Simulation summary

crystal, case, method, remark, result
"O vacancy near the SiO₂/Si₀.₅Ge₀.₅(001) interface, Si₀.₅Ge₀.₅ coherently strained to Si", "5.7 Å into the amorphous SiO2 from interface 1, total charge 0, reaction: Si-Si + H2 → Si-H + H-Si", r2SCAN meta-GGA, one path at one site in one model; the reactants have a lower arrangement; only H's modes are counted; not checked against measurements, "ZPE(TS) − ZPE(initial state), H isotope -0.034 eV; ΔE_ZPE‡ (forward, D) -0.024 eV; zero-point energy correction to the reverse barrier for hydrogen -0.103 eV; zero-point energy correction to the reverse barrier for deuterium -0.073 eV; ZPE correction to the reaction energy (H) 0.069 eV; zero-point energy correction to the reaction energy, with deuterium 0.049 eV"
C dangling bond with three C back-bonds near the SiO₂-on-diamond(111) interface, "0.7 Å into the diamond from interface 1, total charge 0, reaction: C• + HF → C-F + H", r2SCAN meta-GGA, one path at one site in one model; only H's modes are counted; not checked against measurements, "ZPE(TS) − ZPE(initial state), H isotope -0.247 eV; ΔE_ZPE‡ (forward, D) -0.175 eV; zero-point energy correction to the reverse barrier for hydrogen -0.005 eV; zero-point energy correction to the reverse barrier for deuterium -0.003 eV; ZPE correction to the reaction energy (H) -0.243 eV; zero-point energy correction to the reaction energy, with deuterium -0.172 eV"
Si dangling-bond defect of the Si_2O≡Si type near the interface of HfO₂ on Si(001), "0.4 Å into the Si from interface 1, the upper (001) face of Si against HfO2, total charge 0, reaction: Si• + HCl → Si-Cl + H", r2SCAN meta-GGA, "one path at one site in one model; the released atom ends up bonded, not free; the start was held apart, and is no minimum; a doubtful saddle; no saddle lies above both ends; more than one step, with one saddle converged; the path dips below its end; the products have a lower arrangement; r2SCAN's zero-point terms may not suit the hybrids; only H's modes are counted; not checked against measurements", "ZPE(TS) − ZPE(initial state), H isotope 0.000 eV; ΔE_ZPE‡ (forward, D) 0.000 eV; zero-point energy correction to the reverse barrier for hydrogen 0.055 eV; zero-point energy correction to the reverse barrier for deuterium 0.039 eV; ZPE correction to the reaction energy (H) -0.055 eV; zero-point energy correction to the reaction energy, with deuterium -0.039 eV"
"near-interface V_O, SiO₂ on the polar faces of Al₀.₂₅Ga₀.₇₅N", "3.0 Å into the amorphous SiO2 from interface 1, the metal face, (0001), of Al0.25Ga0.75N against SiO2, total charge 0, reaction: Si-Si + H2O → Si-OH + H-Si", r2SCAN meta-GGA, one path at one site in one model; may include a change elsewhere in the stack; only H's modes are counted; not checked against measurements, "ZPE(TS) − ZPE(initial state), H isotope -0.147 eV; ΔE_ZPE‡ (forward, D) -0.104 eV; zero-point energy correction to the reverse barrier for hydrogen -0.087 eV; zero-point energy correction to the reverse barrier for deuterium -0.061 eV; ZPE correction to the reaction energy (H) -0.060 eV; zero-point energy correction to the reaction energy, with deuterium -0.043 eV"
Ga dangling bond back-bonded to three As atoms near the Al₂O₃/In₀.₅Ga₀.₅As(110) interface, "1.2 Å into the In0.5Ga0.5As from interface 1, the upper (110) face of In0.5Ga0.5As against Al2O3, total charge 0, reaction: Ga• + H2 → Ga-H + H", r2SCAN meta-GGA, "one path at one site in one model; the released atom ends up bonded, not free; only H's modes are counted; not checked against measurements", "ZPE(TS) − ZPE(initial state), H isotope -0.117 eV; ΔE_ZPE‡ (forward, D) -0.083 eV; zero-point energy correction to the reverse barrier for hydrogen -0.126 eV; zero-point energy correction to the reverse barrier for deuterium -0.089 eV; ZPE correction to the reaction energy (H) 0.008 eV; zero-point energy correction to the reaction energy, with deuterium 0.006 eV"
•Si≡N3 defect near the interface of Si₃N₄ on polar-face Al₀.₂₅Ga₀.₇₅N, "1.0 Å into the amorphous Si3N4 from interface 2, the N face, (000-1), of Al0.25Ga0.75N against Si3N4, total charge 0, reaction: Si-H + H2O → Si-OH + H2", r2SCAN meta-GGA, one path at one site in one model; only H's modes are counted; not checked against measurements, "ZPE(TS) − ZPE(initial state), H isotope -0.168 eV; ΔE_ZPE‡ (forward, D) -0.119 eV; zero-point energy correction to the reverse barrier for hydrogen -0.044 eV; zero-point energy correction to the reverse barrier for deuterium -0.031 eV; ZPE correction to the reaction energy (H) -0.123 eV; zero-point energy correction to the reaction energy, with deuterium -0.087 eV"
vacant O site near the interface of SiO₂ on 4H-SiC (0001) and (000-1), "3.5 Å into the amorphous SiO2 from interface 1, the Si face, (0001), of 4H-SiC against SiO2, total charge +1, reaction: Si-H-Si → Si-Si + H on a nearby anion", r2SCAN meta-GGA, one path at one site in one model; the products have a lower arrangement; only H's modes are counted; not checked against measurements, "ZPE(TS) − ZPE(initial state), H isotope -0.059 eV; ΔE_ZPE‡ (forward, D) -0.042 eV; zero-point energy correction to the reverse barrier for hydrogen -0.151 eV; zero-point energy correction to the reverse barrier for deuterium -0.107 eV; ZPE correction to the reaction energy (H) 0.091 eV; zero-point energy correction to the reaction energy, with deuterium 0.065 eV"
Ga dangling bond back-bonded to three N atoms near the SiO₂/GaN(11̄00) interface, "0.7 Å into the GaN from interface 2, total charge 0, reaction: Ga• + H2O → Ga-OH + H", r2SCAN meta-GGA, one path at one site in one model; a doubtful saddle; no saddle lies above both ends; only H's modes are counted; not checked against measurements, "ZPE(TS) − ZPE(initial state), H isotope -0.165 eV; ΔE_ZPE‡ (forward, D) -0.117 eV; zero-point energy correction to the reverse barrier for hydrogen 0.000 eV; zero-point energy correction to the reverse barrier for deuterium 0.000 eV; ZPE correction to the reaction energy (H) -0.165 eV; zero-point energy correction to the reaction energy, with deuterium -0.117 eV"
an N dangling bond (backed by two Si) near the interface of Si3N4 on Si(001), "1.6 Å into the amorphous Si3N4 from interface 1, total charge +1, reaction: N-H → bare N + H in a nearby bond", r2SCAN meta-GGA, "one path at one site in one model; the bonds that change differ from those named; the products have a lower arrangement; a carrier stays in the bands, so the reacting atoms have another charge; only H's modes are counted; not checked against measurements", "ZPE(TS) − ZPE(initial state), H isotope -0.199 eV; ΔE_ZPE‡ (forward, D) -0.140 eV; zero-point energy correction to the reverse barrier for hydrogen -0.053 eV; zero-point energy correction to the reverse barrier for deuterium -0.037 eV; ZPE correction to the reaction energy (H) -0.146 eV; zero-point energy correction to the reaction energy, with deuterium -0.103 eV"
V_O defect in the interface region of Si₄O₅N₂ on Si(001), "4.7 Å into the amorphous Si4O5N2 from interface 1, total charge 0, reaction: among the atoms of Si-Si + HF, a step that breaks F-H and forms Si-H and Si-F", r2SCAN meta-GGA, "one path at one site in one model; a more direct path may be much lower; the start is hardly a minimum; may include a change elsewhere in the stack; the reactants have a lower arrangement; the products have a lower arrangement; only H's modes are counted, with one too many at the saddle; not checked against measurements", "ZPE(TS) − ZPE(initial state), H isotope -0.016 eV; ΔE_ZPE‡ (forward, D) -0.012 eV; zero-point energy correction to the reverse barrier for hydrogen 0.028 eV; zero-point energy correction to the reverse barrier for deuterium 0.020 eV; ZPE correction to the reaction energy (H) -0.045 eV; zero-point energy correction to the reaction energy, with deuterium -0.032 eV"
reaction Ru(C2H5)Cp(CO)2* → Ru(CH3CH)Cp(CO)2* + H* on Ru(0001) precovered with 10.1 O per nm², 1.59 nm² cell, rev-vdW-DF2, "the barrier may be too high, as the path starts above the reactants' lowest state", zero-point energy correction to the forward activation energy -0.13 eV
a Si dangling bond (backed by three O) near the interface of SiO2 on Si(001) (model 2), "2.6 Å into the amorphous SiO2 from interface 1, total charge 0, reaction: Si-H + H2S → Si-SH + H2", r2SCAN meta-GGA, one path at one site in one model; only H's modes are counted; not checked against measurements, "ZPE(TS) − ZPE(initial state), H isotope -0.104 eV; ΔE_ZPE‡ (forward, D) -0.073 eV; zero-point energy correction to the reverse barrier for hydrogen 0.030 eV; zero-point energy correction to the reverse barrier for deuterium 0.021 eV; ZPE correction to the reaction energy (H) -0.133 eV; zero-point energy correction to the reaction energy, with deuterium -0.094 eV"
Si dangling-bond defect of the Si_2O≡Si type near the interface of Al₂O₃ on Si(001), "0.6 Å into the Si from interface 2, the lower (001) face of Si against Al2O3, total charge 0, reaction: Si-H + H′2 → Si-H′ + HH′", r2SCAN meta-GGA, one path at one site in one model; only H's modes are counted; the same calculation in HSE06 missed its lab check, "ZPE(TS) − ZPE(initial state), H isotope -0.052 eV; ΔE_ZPE‡ (forward, D) -0.037 eV; zero-point energy correction to the reverse barrier for hydrogen -0.070 eV; zero-point energy correction to the reverse barrier for deuterium -0.050 eV; ZPE correction to the reaction energy (H) 0.018 eV; zero-point energy correction to the reaction energy, with deuterium 0.013 eV"
"In DB (neighbors: 2 As, 1 O) near the Al₂O₃/InAs(001) interface (In-terminated InAs)", "0.7 Å into the InAs from interface 2, the lower cation-terminated (001) face of InAs against Al2O3, total charge 0, reaction: among the atoms of In• + HF, a step that breaks In-As and F-H and forms In-O, In-H and Al-F", r2SCAN meta-GGA, one path at one site in one model; a more direct path may be much lower; only H's modes are counted; not checked against measurements, "ZPE(TS) − ZPE(initial state), H isotope -0.125 eV; ΔE_ZPE‡ (forward, D) -0.089 eV; zero-point energy correction to the reverse barrier for hydrogen -0.111 eV; zero-point energy correction to the reverse barrier for deuterium -0.079 eV; ZPE correction to the reaction energy (H) -0.014 eV; zero-point energy correction to the reaction energy, with deuterium -0.010 eV"
Si dangling-bond defect of the Si_2O≡Si type near the interface of HfSiO₄ on Si(001), "0.6 Å into the Si from interface 2, the lower (001) face of Si against HfSiO4, total charge 0, reaction: Si-H + H′2 → Si-H′ + HH′", r2SCAN meta-GGA, one path at one site in one model; only H's modes are counted; the same calculation in HSE06 missed its lab check, "ZPE(TS) − ZPE(initial state), H isotope -0.049 eV; ΔE_ZPE‡ (forward, D) -0.034 eV; zero-point energy correction to the reverse barrier for hydrogen -0.009 eV; zero-point energy correction to the reverse barrier for deuterium -0.006 eV; ZPE correction to the reaction energy (H) -0.040 eV; zero-point energy correction to the reaction energy, with deuterium -0.028 eV"
As dangling bond (back-bonded to two Ga) near the Al₂O₃/As-terminated GaAs(001) interface, "0.7 Å into the GaAs from interface 1, the upper As-terminated (001) face of GaAs against Al2O3, total charge 0, reaction: among the atoms of As• + NH3, a step that breaks As-As, Al-N and N-H and forms As-N, As-H and Al-N", r2SCAN meta-GGA, one path at one site in one model; a more direct path may be much lower; only H's modes are counted; not checked against measurements, "ZPE(TS) − ZPE(initial state), H isotope -0.223 eV; ΔE_ZPE‡ (forward, D) -0.158 eV; zero-point energy correction to the reverse barrier for hydrogen -0.077 eV; zero-point energy correction to the reverse barrier for deuterium -0.055 eV; ZPE correction to the reaction energy (H) -0.146 eV; zero-point energy correction to the reaction energy, with deuterium -0.103 eV"